Computed values

r²SCAN predicts that tetragonal Mn2FeH5 [I4mm] has a largest atomic moment of 3.85 μB, a magnetisation of 0.00 T and a lead of parallel spins over the best other order of -74.8 meV per magnetic atom. PBE gives Co5Sc2O12 [P-1] a largest atomic moment of 0.46 μB, a magnetisation of 0.00 T, a size of the spin polarisation at Fermi level of 0.0 % and a lead of parallel spins over the best other order of -1 meV per magnetic atom. PBE gives calcite-type titanium(III) borate [R-3c] a largest atomic moment of 0.74 μB, a magnetisation of 0.24 T, a size of the spin polarisation at Fermi level of 100 % and a lead of parallel spins over the best other order of 23 meV per magnetic atom. r²SCAN predicts that CuFeSeS [I212121] has a largest atomic moment of 3.37 μB, a magnetisation of 0.00 T and a lead of parallel spins over the best other order of -366.6 meV per magnetic atom. r²SCAN gives orthorhombic UFeSi2 [Cmcm] a largest atomic moment of 2.04 μB, a magnetisation of 0.00 T and a size of the spin polarisation at Fermi level of 0.0 %. r²SCAN predicts that tetragonal FeNi2Pd [I4/mmm] has a largest atomic moment of 3.25 μB, a magnetisation of 1.15 T, a size of the spin polarisation at Fermi level of 66 % and a lead of parallel spins over the best other order of 113 meV per magnetic atom. PBE predicts that GdRh [Pm-3m] has a largest atomic moment of 6.96 μB, a magnetisation of 0.00 T, a size of the spin polarisation at Fermi level of 0.0 % and a lead of parallel spins over the best other order of -1 meV per magnetic atom. In the lab, GdRh (phase not stated) shows a saturation moment per atom of 3.3 μB (4.2 K). r2SCAN+U+rVV10 predicts that orthorhombic CuVBr4 [Cmcm] (remark: the magnetic order is undecided) has a largest atomic moment of 2.00 μB, a magnetisation of 0.16 T and a lead of parallel spins over the best other order of 3.5 meV per magnetic atom. r²SCAN predicts that tetragonal LiFe5Pd2N2 [I4/mmm] has a largest atomic moment of 2.75 μB, a magnetisation of 1.52 T, a size of the spin polarisation at Fermi level of 74 % and a lead of parallel spins over the best other order of 87 meV per magnetic atom. r2SCAN+U predicts that CoTa2O6 [C2/c] (remark: the magnetic order is undecided) has a largest atomic moment of 2.62 μB, a magnetisation of 0.33 T and a lead of parallel spins over the best other order of 0.0 meV per magnetic atom. r²SCAN gives VCrBe4 [P-3m1] a largest atomic moment of 2.46 μB, a magnetisation of 0.00 T, a size of the spin polarisation at Fermi level of 0.0 % and a lead of parallel spins over the best other order of -129 meV per magnetic atom. r²SCAN gives HfMn6Sn5Sb [P-6m2] a largest atomic moment of 3.47 μB, a magnetisation of 0.00 T, a size of the spin polarisation at Fermi level of 0.0 % and a lead of parallel spins over the best other order of -26.3 meV per magnetic atom. r2SCAN+rVV10 gives orthorhombic LuCrSe3 [Pnma] a largest atomic moment of 2.87 μB, a magnetisation of 0.00 T and a lead of parallel spins over the best other order of -2 meV per magnetic atom. PBEsol predicts that Heusler Ni2FeAl has a largest atomic moment of 2.68 μB, a magnetisation of 0.82 T, a size of the spin polarisation at Fermi level of 56 % and a lead of parallel spins over the best other order of 46 meV per magnetic atom. r²SCAN predicts that cubic Li3MnN2 [Pn-3m] has a largest atomic moment of 3.40 μB, a magnetisation of 0.00 T, a size of the spin polarisation at Fermi level of 0.0 % and a lead of parallel spins over the best other order of -16 meV per magnetic atom. r²SCAN gives rhombohedral Li9Mn4Ti3O16 [R3] a largest atomic moment of 3.80 μB, a magnetisation of 0.70 T and a lead of parallel spins over the best other order of 56 meV per magnetic atom.